First-principles data

reaction Ru(Me-amd)2* → Ru(Me-amd)* + Me-amd* on Ru/Si-terminated CsCl-type RuSi(110), Me-amd: N,N'-dimethylacetamidinate | harmonic transition-state theory on optB88-vdW//rev-vdW-DF2 (remark: the same calculation in rev-vdW-DF2 missed its lab check on barriers; the barrier may be far too high, as the path may not begin at the reactant's lowest pose) | lg(k_fwd/s⁻¹) at 200 °C: 3.3 | lg(k_fwd/s⁻¹) at 300 °C: 5.2 | lg(k_fwd/s⁻¹) at 400 °C: 6.5 | lg(k_rev/s⁻¹) at 300 °C, site-normalised, unit coverages: 9.1